At the DFT-LDA level, a sheet of Zr4S5Se3 (+1.6% biaxial strain in its plane) shows an electron affinity (EA) of 5.46 eV.

According to r2SCAN meta-GGA, a free-standing 2D crystal of TaNbO2Se2 has an electron affinity (EA) of 6.02 eV.